DFT results

* PbBi3O7 [C222_1]: OFR2 (remark: doubtful: it includes the strain energy of another functional's geometry) formation energy per atom -1.10 eV/atom
* MoPtSe3Te [Cm]: r2SCAN+D3(BJ) formation energy per atom -0.28 eV/atom
* Ti2ScN [R-3m]: N12 formation energy per atom -0.84 eV/atom
* Fe2Ga2S5 [P-3m1]: r2SCAN+rVV10 (remark: not the ground state) formation energy per atom -0.70 eV/atom
* Ta4V6SnSi [P-3m1]: DFT (PBEsol) formation energy per atom -0.22 eV/atom
* BaCrF6 [R-3m], spins ferromagnetic: SOGGA (remark: doubtful: it includes the strain energy of another functional's geometry) formation energy per atom -3.04 eV/atom
* Pt8Li [I4/mmm]: DFT-LDA formation energy per atom -0.18 eV/atom
* Hg2Be4Se3Te3 [P3m1]: rSCAN (remark: doubtful: it includes the strain energy of another functional's geometry) formation energy per atom -0.43 eV/atom